{"formula": "orthorhombic IrPa3", "sg": "Pnma", "xc": "DFT (r2SCAN)", "volumetric mass density [g/cm3]": 15.59, "energy of cohesion [eV per atom]": 6.94, "DOS at the Fermi level [per eV per atom]": 1.674}
{"formula": "cubic IrSi2", "sg": "Fm-3m", "xc": "anisotropic Eliashberg theory in PBEsol", "superconducting critical temperature Tc (anisotropic Migdal–Eliashberg) [K]": 3.7}
{"formula": "rhombohedral Ti2ScNaO6", "sg": "R3", "xc": "hybrid DFT (HSE06)", "atomic volume [A^3/atom]": 11}
{"formula": "Ca3MgN", "sg": "P63/mmc", "xc": "phonons alone in PBEsol, at 300 K", "electron mean free path λ (300 K) [nm]": 7.3}
{"formula": "Na2SnF6", "sg": "I4/m", "xc": "r2SCAN+rVV10", "atomic volume [A^3/atom]": 17}
{"formula": "rhombohedral CaBa5C12O12N12", "sg": "R32", "xc": "hybrid DFT (HSE06)", "calculated Eg^dir [eV]": 5.90}
{"formula": "Zr(SeO3)2", "sg": "P-3", "xc": "hybrid DFT (HSE06)", "calculated bandgap [eV]": 5.1}
{"formula": "tetragonal SnCaS2", "sg": "P4/nmm", "case": "start: r²SCAN", "xc": "G0W0 from r2SCAN", "smallest direct quasiparticle gap from G0W0 on top of r2SCAN [eV]": 0.85, "offset of the smallest direct gap above the band gap in G0W0 starting from r2SCAN [eV]": 0.00}
{"formula": "monoclinic Y4C2I5", "sg": "C2/m", "xc": "r2SCAN+rVV10", "charge-current spin polarization Pj (majority spin positive) [%]": 0.0, "r.m.s. velocity on the Fermi surface [10⁵ m/s]": 4.34, "minimum plasma frequency over all directions [eV]": 0.51, "ρλ [10⁻¹⁶ Ω m²]": 79.2, "resistivity × electron MFP, best axis [10⁻¹⁶ Ω m²]": 30.8, "resistivity–mean free path product along the least favorable axis [10⁻¹⁶ Ω m²]": 734.2}
{"formula": "monoclinic In2LuF9", "sg": "C2/c", "xc": "DFT (r2SCAN)", "ε∞": 1.93, "frequency of the lowest-lying optic mode at the zone centre [1/cm]": 38, "maximum zone-center phonon frequency with LO-TO splitting [1/cm]": 596}
{"formula": "orthorhombic BiRb2H", "sg": "Pnma", "xc": "G0W0 with spin-orbit coupling", "calculated bandgap [eV]": 1.4}
{"formula": "rhombohedral Mg2Sr2P2Te", "sg": "R-3m", "xc": "r2SCAN+rVV10", "volumetric mass density [g/cm3]": 3.67, "energy of cohesion [eV per atom]": 3.82}
{"formula": "rhombohedral AlMgAgO3", "sg": "R3m", "xc": "DFT (r2SCAN)", "volumetric mass density [g/cm3]": 5.32, "energy of cohesion [eV per atom]": 5.12}
{"formula": "Li4ZnSb2", "sg": "R3m", "xc": "the Wannier-Mott model (on r2SCAN's masses and permittivity)", "exciton Bohr radius (Wannier-Mott model) [Å]": 92.5, "Wannier-Mott exciton binding energy [eV]": 0.007}
{"formula": "β-SrBr2", "sg": "Fm-3m", "xc": "TASK", "calculated bandgap [eV]": 6.7}
{"formula": "orthorhombic Ga3Re", "sg": "Cmmm", "xc": "DFT (r2SCAN)", "atomic volume [A^3/atom]": 18}
{"formula": "tetragonal BiHfMg", "sg": "P4/nmm", "xc": "PBEsol with the coupling to phonons", "Sommerfeld coefficient [mJ/(mol K²)]": 1.89}
{"formula": "triclinic Al2Be3Na2F14", "sg": "P1", "xc": "r2SCAN+rVV10", "ΔEf [eV per atom]": -3.5}
{"formula": "monoclinic MgLuF5", "sg": "C2/c", "xc": "DFT (r2SCAN)", "volumetric mass density [g/cm3]": 5.13, "E_compound − E_competing phases [meV per atom]": 45, "energy of cohesion [eV per atom]": 5.60}
{"formula": "orthorhombic GaTeCl", "sg": "Pnnm", "xc": "r2SCAN+rVV10", "εs": 9}
{"formula": "trigonal Al7TiB4", "sg": "P-3m1", "xc": "r2SCAN, from the optical spectrum", "free-carrier plasma frequency ωp [eV]": 6.56}
{"formula": "monoclinic BeCs2H4", "sg": "C2/m", "xc": "DFT (r2SCAN)", "clamped-ion permittivity ε∞ computed with the r2SCAN functional": 2.97}
{"formula": "hexagonal NbCr4N5", "sg": "P-6m2", "xc": "DFT (r2SCAN)", "maximum on-site magnetic moment [Bohr magnetons]": 2.24, "saturation magnetization [T]": 0.00}
{"formula": "hexagonal lithium arsenide", "sg": "P63/mmc", "xc": "DFT (r2SCAN)", "net spin moment [μB/atom]": 0.0}
{"formula": "SrTa2S4", "sg": "Pmm2", "xc": "DFT (r2SCAN)", "net spin moment [μB/atom]": 0.0}
{"formula": "trigonal ZrAg2Br6", "sg": "P-31c", "xc": "r2SCAN+rVV10", "calculated bandgap [eV]": 1.9}
{"formula": "orthorhombic scandium oxyfluoride", "sg": "Pmmn", "xc": "r2SCAN+D4", "ΔEf [eV per atom]": -4.1}
{"formula": "tetragonal ZrBiLu2O4", "sg": "P4/mmm", "xc": "DFT (r2SCAN)", "ΔEf [eV per atom]": -3.2}
{"formula": "KCrSnS4", "sg": "Pm", "xc": "r2SCAN+rVV10", "electron density-of-states effective mass [mₑ]": 0.88, "smallest principal value of the conduction-band effective mass tensor [mₑ]": 0.40, "maximum directional electron effective mass [mₑ]": 3.39, "energy separation to the next conduction band at the CBM [eV]": 1.15, "valence-band DOS effective mass [mₑ]": 3.55, "hole effective mass in the lightest direction [mₑ]": 0.44}
{"formula": "orthorhombic W2HfB4", "sg": "Immm", "case": "wavelength: 450, thickness: 10", "xc": "DFT (PBEsol)", "flat-surface solar absorptance [%]": 37, "light transmittance τv of a layer of thickness 10 nm under daylight illumination [%]": 19, "width of the energy window where the principal components of Re ε differ in sign [eV]": 0.00, "polarization-dependent reflectance difference (450 nm) [points]": 11}
{"formula": "trigonal Al2Pt2Mg", "sg": "P-3m1", "xc": "DFT (PBEsol)", "volumetric mass density [g/cm3]": 9.40, "DOS at the Fermi level [per eV per atom]": 0.35}
{"formula": "CsRbPdC2", "sg": "Pmn21", "xc": "r2SCAN+rVV10", "volumetric mass density [g/cm3]": 4.24, "E_compound − E_competing phases [meV per atom]": 23, "energy of cohesion [eV per atom]": 4.32}